Calculated properties

Calculations on the V$_\text{N}$–O$_\text{N}$ complex in hexagonal GaN (most stable geometry for each charge state) with HSE06 hybrid DFT (remark: the pair may not be bound; its two charges lie on unlike sites or axes; not checked against measurements) yield a transition level above the valence band top at a hydrostatic volume change of -1.5% (+2/+1) of 2.455 eV, a transition level above the valence band top at a hydrostatic volume change of +1.5% (+2/+1) of 2.506 eV, a transition level above the valence band top at -2% biaxial strain in the (001) plane (+2/+1) of 2.254 eV, a transition level above the valence band top at +2% biaxial strain in the (001) plane (+2/+1) of 2.444 eV, a transition level above the valence band top at -1% strain under uniaxial stress along [100] in the most favourable orientation (+2/+1) of 2.398 eV and a transition level above the valence band top at +1% strain under uniaxial stress along [100] in the most favourable orientation (+2/+1) of 2.460 eV.
With HSE06 hybrid DFT, we obtain for the V$_\text{N}$–Ge$_\text{Al}$ complex in wurtzite AlN [P6$_3$mc, no. 186] (most stable geometry for each charge state) (remark: its two charges lie on unlike sites or axes; not checked against measurements) a transition level above the valence band top at a hydrostatic volume change of -1.5% (+1/0) of 3.444 eV, a transition level above the valence band top at a hydrostatic volume change of +1.5% (+1/0) of 3.418 eV, a transition level above the valence band top at -2% biaxial strain in the (001) plane (+1/0) of 3.175 eV, a transition level above the valence band top at +2% biaxial strain in the (001) plane (+1/0) of 3.656 eV, a transition level above the valence band top at -1% strain under uniaxial stress along [100] in the most favourable orientation (+1/0) of 3.435 eV and a transition level above the valence band top at +1% strain under uniaxial stress along [100] in the most favourable orientation (+1/0) of 3.499 eV.
Calculations on interstitial O in α-Al2O3 [R-3c] (in its lowest form at each charge) with HSE06 hybrid DFT (remark: the supercell may bias an open shell's anisotropy; not checked against measurements) yield a transition level above the valence band top at a hydrostatic volume change of -1.5% (+1/0) of 1.164 eV, a transition level above the valence band top at a hydrostatic volume change of +1.5% (+1/0) of 1.278 eV, a transition level above the valence band top at +2% biaxial strain in the (001) plane (+1/0) of 1.114 eV, a transition level above the valence band top at -1% strain under uniaxial stress along [100] in the most favourable orientation (+1/0) of 1.183 eV and a transition level above the valence band top at +1% strain under uniaxial stress along [100] in the most favourable orientation (+1/0) of 1.229 eV.
With HSE06 hybrid DFT, we obtain for Mg on Hf's site next to a vacancy of O in HfO2 [Pca21] (in its lowest form at each charge) (remark: the supercell may bias an open shell's anisotropy; not checked against measurements) a transition level above the valence band top at a hydrostatic volume change of -1.5% (0/-1) of 4.505 eV, a transition level above the valence band top at a hydrostatic volume change of +1.5% (0/-1) of 4.503 eV, a transition level above the valence band top at -2% biaxial strain in the (001) plane (0/-1) of 4.536 eV, a transition level above the valence band top at +2% biaxial strain in the (001) plane (0/-1) of 4.475 eV, a transition level above the valence band top at -1% strain under uniaxial stress along [100] (0/-1) of 4.494 eV and a transition level above the valence band top at +1% strain under uniaxial stress along [100] (0/-1) of 4.512 eV.
Calculations on the Fe$_\text{i}$–B$_\text{Si}$ complex in Si-I (most stable geometry for each charge state) with HSE06 hybrid DFT yield a transition level above the valence band top at a hydrostatic volume change of -1.5% (+1/0) of 0.054 eV, a transition level above the valence band top at a hydrostatic volume change of +1.5% (+1/0) of 0.102 eV, a transition level above the valence band top at -1% strain under uniaxial stress along [110] in the most favourable orientation (+1/0) of 0.004 eV and a transition level above the valence band top at +1% strain under uniaxial stress along [110] in the most favourable orientation (+1/0) of 0.055 eV.
Calculations on the H$_\text{i}$–V$_\text{C}$ complex in 3C-SiC (most stable geometry for each charge state) with HSE06 hybrid DFT (remark: not checked against measurements) yield a transition level above the valence band top at a hydrostatic volume change of -1.5% (+1/0) of 2.081 eV, a transition level above the valence band top at a hydrostatic volume change of +1.5% (+1/0) of 2.064 eV, a transition level above the valence band top at -1% strain under uniaxial stress along [110] in the most favourable orientation (+1/0) of 1.974 eV and a transition level above the valence band top at +1% strain under uniaxial stress along [110] in the most favourable orientation (+1/0) of 2.037 eV.
Calculations on the Ir$_\text{i}$ defect in beta-Si$_3$N$_4$ [P6$_3$/m, no. 176] (most stable geometry for each charge state) with HSE06 hybrid DFT (remark: the supercell may bias an open shell's anisotropy; not checked against measurements) yield a transition level above the valence band top at a hydrostatic volume change of -1.5% (0/-1) of 3.284 eV, a transition level above the valence band top at a hydrostatic volume change of +1.5% (0/-1) of 3.275 eV, a transition level above the valence band top at -2% biaxial strain in the (001) plane (0/-1) of 3.198 eV, a transition level above the valence band top at +2% biaxial strain in the (001) plane (0/-1) of 3.318 eV, a transition level above the valence band top at -1% strain under uniaxial stress along [100] in the most favourable orientation (0/-1) of 3.155 eV and a transition level above the valence band top at +1% strain under uniaxial stress along [100] in the most favourable orientation (0/-1) of 3.143 eV.
With HSE06 hybrid DFT, we obtain for Ge on Zr's site in monoclinic ZrO2 [P21/c] (in its lowest form at each charge) (remark: the supercell may bias an open shell's anisotropy; not checked against measurements) a transition level above the valence band top at a hydrostatic volume change of -1.5% (+1/0) of 0.618 eV, a transition level above the valence band top at a hydrostatic volume change of +1.5% (+1/0) of 0.617 eV, a transition level above the valence band top at -2% biaxial strain in the (001) plane (+1/0) of 0.646 eV, a transition level above the valence band top at +2% biaxial strain in the (001) plane (+1/0) of 0.634 eV, a transition level above the valence band top at -1% strain under uniaxial stress along [100] (+1/0) of 0.649 eV and a transition level above the valence band top at +1% strain under uniaxial stress along [100] (+1/0) of 0.575 eV.